Computed values

[transition-state theory on ωB97M-V//r2SCAN+rVV10] amorphous SiO2 with 4.1 OH per nm², 1-octanethiol adsorbed, 2.90 nm² cell (remark: not checked against measurements; one patch of a glass that a learned potential made; the slab has a lower form): Arrhenius activation energy for molecular desorption (250 °C) = 0.93 eV, log10 of the rate coefficient for molecular desorption in s⁻¹ at 150 °C = 7.3, log10 of the rate coefficient for molecular desorption in s⁻¹ at 250 °C = 9.4, log10 of the rate coefficient for molecular desorption in s⁻¹ at 350 °C = 10.9, log10 of the rate coefficient for molecular desorption in s⁻¹ at 450 °C = 11.9
[transition-state theory on rev-vdW-DF2//r2SCAN+rVV10] amorphous Si3N4 film surface with NH2 and NH site densities of 4.3 and 4.3 nm⁻², respectively, phenol adsorbed, 1.16 nm² supercell (remark: not checked against measurements; one patch of a glass that a learned potential made; the slab has a lower form): Arrhenius activation energy for molecular desorption (250 °C) = 0.92 eV, log10 of the rate coefficient for molecular desorption in s⁻¹ at 150 °C = 6.8, log10 of the rate coefficient for molecular desorption in s⁻¹ at 250 °C = 8.9, log10 of the rate coefficient for molecular desorption in s⁻¹ at 350 °C = 10.3, log10 of the rate coefficient for molecular desorption in s⁻¹ at 450 °C = 11.3